DFT results

* Nb4Ru4C3N (I4mm, #107): PET-OMat-S (machine-learned potential) (remark: doubtful: the cell and its end members may not have kept one structure) ΔE_mix vs. P4/nmm NbRuN and P4/nmm NbRuC 7.972 meV per atom